Calculated properties

Hf4AlAs (I422) | r2SCAN | color coordinate L*: 75 | a* (CIELAB colour): -1 | CIELAB b* (+ yellow, − blue): 2 | CIE 1976 a,b chroma: 2
Zr9Ni2P4 (P4/mbm) | r2SCAN (remark: metallic, and in good metals electrons carry most of the heat) | B/G: 1.76 | compressional wave velocity: 6.23 km/s | shear wave velocity: 3.54 km/s | Debye-averaged speed of sound: 3.94 km/s | characteristic Debye temperature Θ: 449 K | minimum phonon thermal conductivity: 1.1 W/(m·K)
Mn7AuN2 (P4/mmm) | r2SCAN | bulk elastic modulus: 138 GPa
La2FeN3 (Immm) | r2SCAN | average spin moment per Fe atom including induced moments: 2.81 μ_B
Y2TiIr3Si4 (P-4m2) | r2SCAN | nearest-neighbour Ir–Si distance: 2.40 Å | nearest-neighbour Ti–Si distance: 2.53 Å | nearest-neighbour Y–Si distance: 3.07 Å
La4RuRh (C2/c) | r2SCAN | (ρλ)_max (worst transport axis): 41.7 ×10⁻¹⁶ Ω m²
Ca3Ga2 (Immm) | r2SCAN | plasma energy: 3.40 eV | Fermi velocity v_F (rms): 5.29 ×10⁵ m/s | ρ_0 × λ: 23.2 ×10⁻¹⁶ Ω m² | plasma frequency along the direction where it is lowest: 2.63 eV | ħω_p (max): 4.00 eV | product of bulk resistivity and mean free path (ρ_0λ) along the optimal axis: 18.1 ×10⁻¹⁶ Ω m²
WNiIr2 (I4/mmm) | r2SCAN (remark: metallic, and in good metals electrons carry most of the heat) | B/G: 2.12 | compressional wave velocity: 5.36 km/s | shear wave velocity: 2.89 km/s | Debye-averaged speed of sound: 3.22 km/s | characteristic Debye temperature Θ: 401 K | minimum phonon thermal conductivity: 1.1 W/(m·K)
MgAuZn4 (F-43m) | r2SCAN | number of 5d electrons per gold atom in filled states: 9.8 | normalized first moment of the occupied Au 5d projected density of states about E_F: -5.39 eV | number of 3d electrons per zinc atom in filled states: 10 | normalized first moment of the occupied Zn 3d projected density of states about E_F: -8.48 eV
C15 YbPt2 | r2SCAN | reflectance trough wavelength: 480 nm | reflectance at the dip minimum: 47 %
C7H9NO4S (P-1) | r2SCAN+rVV10 | average electron effective mass: 3.50 m_0
MgCu4In (F-43m) | r2SCAN | stiffness coefficient c11: 151 GPa | stiffness coefficient c12: 95.4 GPa | stiffness coefficient c44: 46.5 GPa
Tl3Cd2VF9 (P-3m1) | HSE06 | calculated E_g (direct): 1.45 eV
RbGeBrF2 (P21/m) | r2SCAN+rVV10 shifted to the HSE06 gap | index of refraction at 589 nm almost perpendicular to the ab-plane: 1.63 | refractive index along the b axis at 589 nm: 1.68 | refractive index n at 5° from [100] (λ = 589 nm): 1.99
Mn4Pt15Sn (P4/mmm) | r2SCAN | number of 3d electrons per manganese atom in filled states: 5.5 | normalized first moment of the occupied Mn 3d projected density of states about E_F: -2.84 eV | number of 5d electrons per platinum atom in filled states: 9.0 | normalized first moment of the occupied Pt 5d projected density of states about E_F: -3.43 eV | number of 5s electrons per tin atom in filled states: 1.4 | normalized first moment of the occupied Sn 5s projected density of states about E_F: -8.15 eV
Cr2RhN (P-6m2) | r2SCAN | number of 3d electrons per chromium atom in filled states: 4.7 | normalized first moment of the occupied Cr 3d projected density of states about E_F: -2.48 eV | number of 4d electrons per rhodium atom in filled states: 8.2 | normalized first moment of the occupied Rh 4d projected density of states about E_F: -2.84 eV | number of 2p electrons per nitrogen atom in filled states: 4.2 | normalized first moment of the occupied N 2p projected density of states about E_F: -5.24 eV
La2Si2O7 (P21/c) | r2SCAN | pressure coefficient of the band gap dE_g/dP: 28.7 meV/GPa | calculated hydrostatic deformation potential of the gap (dE_g/dlnV): -3.18 eV | calculated logarithmic volume derivative of the minimum direct bandgap: -2.57 eV | B: 111 GPa
Rb4CoH6 (Im-3m) | r2SCAN | atomic volume: 24.1 A^3/atom
Cs2KMnI6 (P-3m1) | r2SCAN+U+rVV10 | magnitude of the Mn spin magnetic moment with spin-orbit coupling: 4.44 μ_B | total spin mag. moment incl. SO coupling: 4.06 μB per formula unit
Ba3Sr2Mg2 (R-3m) | r2SCAN | nearest-neighbour Ba–Mg distance: 3.62 Å | nearest-neighbour Sr–Mg distance: 3.73 Å
Ni6ZnP3 (Cmc21) | r2SCAN | ⟨q_Bader⟩(Ni): 0.12 e | ⟨q_Bader⟩(Zn): 0.42 e | ⟨q_Bader⟩(P): -0.38 e
Bi5S7 (C2/m) | r2SCAN+rVV10 | plasma energy: 2.59 eV | Fermi velocity v_F (rms): 4.52 ×10⁵ m/s | ρ_0 × λ: 36.5 ×10⁻¹⁶ Ω m² | plasma frequency along the direction where it is lowest: 1.20 eV | ħω_p (max): 3.40 eV | product of bulk resistivity and mean free path (ρ_0λ) along the optimal axis: 24.6 ×10⁻¹⁶ Ω m²
Cu3O2F2 (P21/c) | r2SCAN | stiffness coefficient c11: 159 GPa | stiffness coefficient c12: 75.5 GPa | stiffness coefficient c13: 80.0 GPa | stiffness coefficient c22: 123 GPa | stiffness coefficient c23: 68.3 GPa | stiffness coefficient c33: 137 GPa
TlPaTeO6 (P-31c) | r2SCAN | nearest-neighbour Te–O distance: 1.94 Å | nearest-neighbour Pa–O distance: 2.20 Å | nearest-neighbour Tl–O distance: 2.88 Å